Simulation summary

Ni5Al, (010) film, about 11 Å thick ({110} on the underlying cubic axes), with Pt for the outermost Ni
functional: PBEsol
density of electronic states g(E) within roughly 0.2 eV on either side of the Fermi level: 1.193 states/eV per atom
spin polarization near the Fermi level: -37.37 %
largest single-site spin moment (m_max): 0.414 μB

BaCaSb in P4/nmm
functional: r2SCAN
density of electronic states g(E) within roughly 0.2 eV on either side of the Fermi level: 1.540 states/eV per atom

NbMnFeAl (110) surface in No. 216, 10.4 Å film
functional: TASK
density of electronic states g(E) within roughly 0.2 eV on either side of the Fermi level: 0.487 states/eV per atom
spin polarization near the Fermi level: -21.01 %
largest single-site spin moment (m_max): 3.720 μB

Ca2PtAu in P4/mmm, (110) surface, 5.0 Å film
functional: optB88-vdW
remark: doubtful
density of electronic states g(E) within roughly 0.2 eV on either side of the Fermi level: 0.391 states/eV per atom

YHfPt4Ga2 in No. 187
functional: PBEsol
density of electronic states g(E) within roughly 0.2 eV on either side of the Fermi level: 0.489 states/eV per atom
shear modulus (VRH average): 56.88 GPa
aggregate Young's modulus Y (VRH): 153.2 GPa
elastic stiffness c11: 257.7 GPa
elastic stiffness c12: 157.0 GPa
elastic stiffness c13: 108.5 GPa

Au8In2Ge (001) surface in No. 71, 11.8 Å film
functional: PBEsol
remark: doubtful
density of electronic states g(E) within roughly 0.2 eV on either side of the Fermi level: 0.427 states/eV per atom

CoPtZn2 (110) surface in No. 225, 8.3 Å film
functional: HSE06
density of electronic states g(E) within roughly 0.2 eV on either side of the Fermi level: 0.278 states/eV per atom
largest single-site spin moment (m_max): 1.949 μB

BaCu8P4 (100) surface in No. 2, 5.0 Å film
functional: PBEsol
density of electronic states g(E) within roughly 0.2 eV on either side of the Fermi level: 0.518 states/eV per atom

Pd5Ni (101) surface in No. 123, 5.3 Å film
functional: HISS
density of electronic states g(E) within roughly 0.2 eV on either side of the Fermi level: 0.200 states/eV per atom
spin polarization near the Fermi level: -14.37 %
largest single-site spin moment (m_max): 1.538 μB

Mg2HfZn3, (101) film, about 12 Å thick ({310} on the underlying cubic axes), with In for the outermost Mg
functional: PBEsol
density of electronic states g(E) within roughly 0.2 eV on either side of the Fermi level: 0.541 states/eV per atom

InVSe2 in P-6m2, (11-20) surface, 6.6 Å film
functional: r2SCAN
density of electronic states g(E) within roughly 0.2 eV on either side of the Fermi level: 0.383 states/eV per atom

alpha-UB2C (001) surface, 12.2 Å film
functional: r2SCAN
density of electronic states g(E) within roughly 0.2 eV on either side of the Fermi level: 1.006 states/eV per atom

beta-ZrSi in Cmcm
functional: PBEsol
density of electronic states g(E) within roughly 0.2 eV on either side of the Fermi level: 0.268 states/eV per atom
mean carrier speed at the Fermi energy: 4.922 10⁵ m/s

HfAgCuIn in No. 216
functional: optB88-vdW
density of electronic states g(E) within roughly 0.2 eV on either side of the Fermi level: 0.343 states/eV per atom
mean carrier speed at the Fermi energy: 7.141 10⁵ m/s

ScHfAu4, (010) surface slab, about 9 Å thick ({100} on the underlying tetragonal axes), with Pt for the outermost Au
functional: WC
density of electronic states g(E) within roughly 0.2 eV on either side of the Fermi level: 0.640 states/eV per atom

CuZn2Al, (100) surface slab, about 9 Å thick (on the ordered crystal's own axes), with Ga for the outermost Al
functional: HSE06
remark: doubtful
density of electronic states g(E) within roughly 0.2 eV on either side of the Fermi level: 0.253 states/eV per atom

V2FePt6 (10-10) surface in No. 189, 6.4 Å film
functional: r2SCAN+rVV10
remark: not the ground state
density of electronic states g(E) within roughly 0.2 eV on either side of the Fermi level: 0.860 states/eV per atom
spin polarization near the Fermi level: 15.98 %
largest single-site spin moment (m_max): 3.473 μB

Hf2IrSi2, (100) surface slab, about 8 Å thick (on the ordered crystal's own axes)
functional: r2SCAN
density of electronic states g(E) within roughly 0.2 eV on either side of the Fermi level: 0.665 states/eV per atom

Hf2Ta3VC6 in C2/m, (100) surface, 14.1 Å film
functional: LDA
density of electronic states g(E) within roughly 0.2 eV on either side of the Fermi level: 0.386 states/eV per atom

WRh3Al2 (101) surface in No. 123, 11.0 Å film
functional: PBEsol
density of electronic states g(E) within roughly 0.2 eV on either side of the Fermi level: 0.484 states/eV per atom

Ti4Ta4W3 (110) surface in No. 12, 13.4 Å film
functional: GAM
density of electronic states g(E) within roughly 0.2 eV on either side of the Fermi level: 1.202 states/eV per atom

ScAuIn in No. 189
functional: HSE06
density of electronic states g(E) within roughly 0.2 eV on either side of the Fermi level: 0.191 states/eV per atom

Sc2Cu2Bi (101) surface in No. 127, 6.7 Å film
functional: LDA
density of electronic states g(E) within roughly 0.2 eV on either side of the Fermi level: 0.698 states/eV per atom

Ta5Nb2 in No. 139
functional: v2-sregTM
density of electronic states g(E) within roughly 0.2 eV on either side of the Fermi level: 1.376 states/eV per atom